DFT results

- a-In-Ga-O (cation ratio In:Ga = 1:5), O atom (bonded to 3 Ga at 1.84 to 1.90 Å), defect-free, melt-quenched sample 6: r2SCAN (remark: such values missed their lab check; a learned potential made the glass) ¹⁷O QCC (C_Q) 5.96 MHz, electric field gradient asymmetry parameter 0.22
- amorphous indium gallium zinc oxide with an atomic ratio of In:Ga:Zn = 2:3:1, O atom (bonded to 3 In; 3.07 Å from the defect) at interstitial H (charge -1; as H on metal; nearest metals In at 2.0 Å, In at 2.0 Å, Ga at 2.6 Å, Zn at 3.2 Å and In at 3.3 Å): r2SCAN (remark: such values missed their lab check; a learned potential made the glass; usually not the lowest form at this charge) ¹⁷O QCC (C_Q) 5.78 MHz, electric field gradient asymmetry parameter 0.19
- hydroxylated α-cristobalite SiO₂(101) (single silanols, 4.9 OH/nm²), reaction O-Ti(OMe)3* + H2O → O-Ti(OH)(OMe)2* + MeOH (co-reactant's ligand exchange; following O-H* + Ti(OMe)4 → O-Ti(OMe)3* + MeOH; the grafted Ti is bonded to one O and one OH of the surface), simulation box cross-sectional area: 1.63 nm2: r2SCAN+rVV10 calculated thin-slab band gap including surface states before the reaction 4.32 eV, calculated thin-slab band gap including surface states at the transition state 4.53 eV, calculated final-state band gap Eg of the thin slab (with surface states, without any gas-phase product) 5.05 eV
- clean β-Ga₂O₃(010), ordered monolayer of the alcohol C18H38O (R-OH → RO* + H*, R = octadecyl, H* on a surface anion): rev-vdW-DF2 (remark: not checked against measurements; the uncoated surface has a lower, rebuilt form; a small difference, which magnifies errors) incremental reaction energy per added molecule (2.91 → 4.37 nm⁻², negative if exothermic) -2.8 eV
- amorphous indium gallium zinc oxide with an atomic ratio of In:Ga:Zn = 1:4:1, O atom (of a hydroxyl; neighbours Ga at 1.93 Å (which has 5 O), Zn at 1.99 Å (3 O), In at 2.45 Å (5 O); H at 0.999 Å; 1.0 Å from the defect) at interstitial H (charge -1; as a hydroxyl; nearest metals Ga at 2.4 Å, Zn at 2.5 Å, Ga at 2.8 Å, In at 2.8 Å and Zn at 3.0 Å): r2SCAN (remark: such values missed their lab check; a learned potential made the glass; metals trap two of the electrons, and in HSE06 such forms are almost never as stable as charge +1; the sign means little, as η is near 1) ¹⁷O QCC (C_Q) 4.70 MHz, electric field gradient asymmetry parameter 0.95
- overall reaction WCl₆(g) + (3/2) CH₃OH(g) = W(s) + (3/2) CO(g) + 6 HCl(g): rev-vdW-DF2 (remark: this method missed its lab check, putting depositions too far uphill) ΔE_elec of reaction 3.64 eV, reaction Gibbs energy at 200 °C with all gaseous species at partial pressures of 1 bar -0.37 eV, reaction Gibbs energy at 300 °C with all gaseous species at partial pressures of 1 bar -1.07 eV, reaction Gibbs energy at 400 °C with all gaseous species at partial pressures of 1 bar -1.76 eV
- sapphire (aluminium oxide), defect pair of Al-site C and Al-site Mg, charge +2, spin 1, about C1 symmetry, nucleus: O with 3 Al at 1.86 to 2.06 Å, 2.75 Å from the atom with the most spin: r2SCAN on HSE06 geometries e²qQ/h for ¹⁷O -10.5 MHz, spin density integrated over the atom's Voronoi cell 0.669 electrons
- initially bare bixbyite Y2O3(111), after replacing 4.6 O per nm² by S, 1.94 nm² cell: r2SCAN+rVV10 (remark: a rebuilt layer, which a real surface needn't reach; from a provisional projection) S-Y ICOHP (avg.), added S attached to 3 Y -3.60 eV, avg. S-Y bond order from ICOBI, added S on 3 Y 0.64
- germanium (Ge) in No. 227, N substituting for Ge at the (111) coherent twin boundary, charge state 0, carrier included as in heavily doped material, relative to the bulk site: PBEsol on rescaled r2SCAN geometries (VASP) (remark: not checked against measurements) E_seg (hexagonal stacking, 1.2 Å from the fault midplane) -0.031 eV, site energy ΔE in a cubic (ABC) stacking environment, 2.1 Å from the central plane of the planar defect -0.055 eV
- CH₃CH₂CH₃* → CH₃CHCH₃* + H* on η2-CuAl(001) (Al/Cu-terminated, axis convention b < c < a): harmonic transition-state theory on rev-vdW-DF2 (remark: this method missed its lab check on barriers) log10(kf/s⁻¹) at 200 °C -0.4, log10(kf/s⁻¹) at 300 °C 1.7, log10(kf/s⁻¹) at 400 °C 3.2, log10 of the reverse rate constant in s⁻¹ at 300 °C, per site at unit coverages 1.5, log₁₀ of the surface reaction probability per collision from the gas phase at 300 °C -10.7
- amorphous indium gallium zinc oxide with an atomic ratio of In:Ga:Zn = 1:3:2, Ga atom (with a share of the trapped electrons; neighbours O at 1.91, 1.91 and 1.98 Å; nearest metal In at 2.68 Å; 2.96 Å from the defect) at interstitial H (charge -1; as a hydroxyl; nearest metals Ga at 2.4 Å, Zn at 2.4 Å, In at 2.7 Å, Ga at 3.0 Å and Ga at 3.0 Å): HSE06 on r2SCAN geometries (remark: such values missed their lab check; a learned potential made the glass; metals trap two of the electrons, and in HSE06 such forms are almost never as stable as charge +1; the sign means little, as η is near 1) C_Q (e²qQ/h) of ⁷¹Ga -20.9 MHz, electric field gradient asymmetry parameter 0.97
- zinc-blende Si₀.₅Ge₀.₅, interstitial vanadium, ordered alloy, +2 charge state, S = 3/2, approximately Td symmetry: PBEsol on HSE06 geometries total spin-up minus spin-down population of the Ge atoms 0.73 electrons, total spin-up minus spin-down population of the Si atoms 0.38 electrons, total spin-up minus spin-down population of the V atoms 1.89 electrons